Calculated properties

Crystal, System, Theory, Remark, Result
gaseous CrOCl4, name: tetrachlorooxochromium, binary-encounter-Bethe (BEB) theory on G0W0 levels//ωB97X-D3(BJ), not checked against measurements; spin-contaminated, electron-impact TICS at 12 eV 0.203 Å²; electron-impact TICS at 15 eV 2.16 Å²; electron-impact TICS at 20 eV 6.41 Å²; electron-impact TICS at 30 eV 12.1 Å²; electron-impact TICS at 50 eV 16.9 Å²; electron-impact TICS at 70 eV 18.0 Å²
gaseous AuCl3, name: gold trichloride, binary-encounter-Bethe (BEB) theory on Hartree-Fock orbitals with an ωB97M-V threshold, not checked against measurements, electron-impact TICS at 12 eV 0.101 Å²; electron-impact TICS at 15 eV 1.38 Å²
gaseous CuCl, name: copper monochloride, binary-encounter-Bethe (BEB) theory on G0W0 levels//ωB97X-D3(BJ), not checked against measurements, electron-impact TICS at 12 eV 0.369 Å²; electron-impact TICS at 15 eV 1.24 Å²; electron-impact TICS at 20 eV 2.49 Å²; electron-impact TICS at 30 eV 4.26 Å²; electron-impact TICS at 50 eV 6.00 Å²; electron-impact TICS at 70 eV 6.65 Å²
gaseous VOF2, name: difluorooxovanadium, binary-encounter-Bethe (BEB) theory on G0W0 levels//ωB97X-D3(BJ), not checked against measurements, electron-impact TICS at 12 eV 0.0241 Å²; electron-impact TICS at 15 eV 0.207 Å²; electron-impact TICS at 20 eV 1.43 Å²; electron-impact TICS at 30 eV 3.53 Å²; electron-impact TICS at 50 eV 5.71 Å²; electron-impact TICS at 70 eV 6.65 Å²
gaseous BHMe2, name: dimethylborane, binary-encounter-Bethe (BEB) theory on G0W0 levels//ωB97X-D3(BJ), not checked against measurements, electron-impact TICS at 12 eV 0.0632 Å²; electron-impact TICS at 15 eV 0.817 Å²; electron-impact TICS at 20 eV 2.99 Å²; electron-impact TICS at 30 eV 6.05 Å²; electron-impact TICS at 50 eV 8.40 Å²; electron-impact TICS at 70 eV 8.82 Å²
gaseous HO2, name: hydroperoxyl radical, binary-encounter-Bethe (BEB) theory on G0W0 levels//ωB97X-D3(BJ), not checked against measurements, electron-impact TICS at 12 eV 0.0102 Å²; electron-impact TICS at 15 eV 0.227 Å²; electron-impact TICS at 20 eV 0.754 Å²; electron-impact TICS at 30 eV 1.83 Å²; electron-impact TICS at 50 eV 2.98 Å²; electron-impact TICS at 70 eV 3.43 Å²
gaseous MoF3Cl2, name: dichlorotrifluoromolybdenum, binary-encounter-Bethe (BEB) theory on G0W0 levels//ωB97X-D3(BJ), not checked against measurements, electron-impact TICS at 12 eV 0.0911 Å²; electron-impact TICS at 15 eV 1.06 Å²; electron-impact TICS at 20 eV 3.81 Å²; electron-impact TICS at 30 eV 8.26 Å²; electron-impact TICS at 50 eV 12.4 Å²; electron-impact TICS at 70 eV 13.7 Å²
gaseous FeH2, name: iron dihydride, binary-encounter-Bethe (BEB) theory on Hartree-Fock orbitals with an ωB97M-V threshold, not checked against measurements, electron-impact TICS at 12 eV 0.380 Å²
gaseous GeCl3(OCH2CF3), "name: trichloro(2,2,2-trifluoroethoxy)germane", binary-encounter-Bethe (BEB) theory on Hartree-Fock orbitals with an ωB97M-V threshold, not checked against measurements, electron-impact TICS at 12 eV 0.0385 Å²